monoclinic Y₃Au₇Ge₄ (yttrium gold germanide) (C2/m)
functional: DFT (r2SCAN)
states at the Fermi level per eV per atom of its element (Y 4d): 0.44
states at the Fermi level per eV per atom of its element (Au 5d): 0.072
states at the Fermi level per eV per atom of its element (Ge 4s): 0.027
states at the Fermi level per eV per atom of its element (Ge 4p): 0.25

tetragonal BaIr₂GeP (I4mm)
functional: DFT (r2SCAN)
states at the Fermi level per eV per atom of its element (Ba 5d): 0.50
states at the Fermi level per eV per atom of its element (Ir 5d): 0.27
states at the Fermi level per eV per atom of its element (Ge 4s): 0.027
states at the Fermi level per eV per atom of its element (Ge 4p): 0.29
states at the Fermi level per eV per atom of its element (P 3p): 0.20

monoclinic Ce₄RhBr₅ (cerium rhodium bromide) (C2/m)
functional: r2SCAN+U
states at the Fermi level per eV per atom of its element (Ce 5d): 0.54
states at the Fermi level per eV per atom of its element (Ce 4f): 0.081
states at the Fermi level per eV per atom of its element (Rh 4d): 0.054
states at the Fermi level per eV per atom of its element (Br 4p): 0.023

orthorhombic Y₂Zn₂Ge₃ (yttrium zinc germanide) (Cmcm)
functional: DFT (r2SCAN)
states at the Fermi level per eV per atom of its element (Y 4d): 0.26
states at the Fermi level per eV per atom of its element (Zn 3d): 0.007
states at the Fermi level per eV per atom of its element (Ge 4s): 0.019
states at the Fermi level per eV per atom of its element (Ge 4p): 0.15

Sr4Nb3VO12 (Im-3m)
functional: r2SCAN+U
states at the Fermi level per eV per atom of its element (Sr 4d): 0.024
states at the Fermi level per eV per atom of its element (Nb 4d): 0.69
states at the Fermi level per eV per atom of its element (V 3d): 0.10
states at the Fermi level per eV per atom of its element (O 2p): 0.036

cubic HfPdCu₄ intermetallic (F4̄3m)
functional: DFT (r2SCAN)
states at the Fermi level per eV per atom of its element (Hf 5d): 0.66
states at the Fermi level per eV per atom of its element (Pd 4d): 0.089
states at the Fermi level per eV per atom of its element (Cu 3d): 0.14

monoclinic Pd₂AuSn₄ intermetallic (C2/m)
functional: DFT (r2SCAN)
states at the Fermi level per eV per atom of its element (Pd 4d): 0.18
states at the Fermi level per eV per atom of its element (Au 5d): 0.082
states at the Fermi level per eV per atom of its element (Sn 5s): 0.075
states at the Fermi level per eV per atom of its element (Sn 5p): 0.37

hexagonal La₃Mg₃PtIn₂ intermetallic (P6̄2m)
functional: DFT (r2SCAN)
states at the Fermi level per eV per atom of its element (La 5d): 1.56
states at the Fermi level per eV per atom of its element (La 4f): 0.089
states at the Fermi level per eV per atom of its element (Pt 5d): 0.14
states at the Fermi level per eV per atom of its element (In 5s): 0.020
states at the Fermi level per eV per atom of its element (In 5p): 1.01

beta-DyAl₃
functional: DFT (r2SCAN)
states at the Fermi level per eV per atom of its element (Dy 5d): 0.40
states at the Fermi level per eV per atom of its element (Al 3p): 0.18

orthorhombic LaPdAu₂ intermetallic (Pmmn)
functional: DFT (r2SCAN)
states at the Fermi level per eV per atom of its element (La 5d): 0.64
states at the Fermi level per eV per atom of its element (La 4f): 0.048
states at the Fermi level per eV per atom of its element (Pd 4d): 0.11
states at the Fermi level per eV per atom of its element (Au 5d): 0.052

triclinic Ga₈Al intermetallic (P1̄)
functional: DFT (r2SCAN)
states at the Fermi level per eV per atom of its element (Ga 4s): 0.087
states at the Fermi level per eV per atom of its element (Ga 4p): 0.25
states at the Fermi level per eV per atom of its element (Al 3p): 0.19

SrFe4Si6 (I-42m)
functional: DFT (r2SCAN)
states at the Fermi level per eV per atom of its element (Sr 4d): 0.032
states at the Fermi level per eV per atom of its element (Fe 3d): 0.13
states at the Fermi level per eV per atom of its element (Si 3p): 0.025